DFT results

Within DFT-r2SCAN, MnCo2CuN [P4/mmm] is found to have a 450 nm reflectance of 49 %, a 550 nm reflectance of 47 %, a 633 nm reflectance of 50 % and a 650 nm reflectance of 51 %.
Within r2SCAN+rVV10, tetragonal Rb<sub>2</sub>CaEuBi<sub>2</sub> [P-4m2] is found to have an average Bader volume per Rb atom of 35.5 Å^3, an average Bader volume per Ca atom of 17.8 Å^3, an average Bader volume per Eu atom of 26.2 Å^3 and an average Bader volume per Bi atom of 72.1 Å^3.